Formula, Space group, Functional, Density [g/cm3], Decomposition energy ΔEd (compound minus competing phases) [meV atom⁻¹], Cohesive energy of the solid [eV per atom], experimental value
rhombohedral chromium silicon telluride (CrSiTe₃), R3̄, r²SCAN+rVV10, 5.51, -62, 3.54, "density = 5.621 g/cm³ (hexagonal, calculated from X-ray cell)"